Calculated properties

formula; symmetry; case; method; remark; maximum zone-center phonon frequency (no LO-TO splitting) [cm^-1]
scandium bismuth selenide (Sc3Bi2Se); Immm; in the unit cell of Sc3Sb2Se; HSE06 hybrid DFT; without LO-TO splitting; 248
α-ThSi2-type lanthanum disilicide; I4_1/amd; -; r2SCAN meta-GGA; without LO-TO splitting; 426